DFT results

r²SCAN gives a Pt_Si center in β-Si₃N₄ (q = -4, Pt displaced from the lattice site after relaxation) a distance from Pt to N (the 3rd nearest N among the neighbors of Pt and of its starting site) of 2.31 Å, a stretching force constant between Pt and N (the 3rd nearest N among the neighbors of Pt and of its starting site) of 3.4 eV/Å², a distance from Pt to Si (the 2nd nearest Si among the neighbors of Pt and of its starting site) of 2.38 Å, a stretching force constant between Pt and Si (the 2nd nearest Si among the neighbors of Pt and of its starting site) of 5.9 eV/Å², a distance from Pt to N (the 4th nearest N among the neighbors of Pt and of its starting site) of 2.49 Å and a stretching force constant between Pt and N (the 4th nearest N among the neighbors of Pt and of its starting site) of 0.5 eV/Å².